Calculated properties

The band of the antisymmetric C-H stretch of CH3 bonded to Si (6 modes per cell) at the reacting site before the step O-SiMe3* + Sn(NMe2)4 → O-Sn(NMe2)3* + SiMe3(NMe2) (earlier: SiMe3(NMe2) binds at O-H and loses NMe2 as HNMe2) on OH-terminated α-cristobalite SiO2(101) with 4.9 single Si-OH groups per nm² (simulation cell of 1.6 nm²) was studied in rev-vdW-DF2 (remark: such values missed their lab check in r2SCAN+rVV10), where its intensity-weighted band center in the harmonic approximation equals 3010 cm^-1.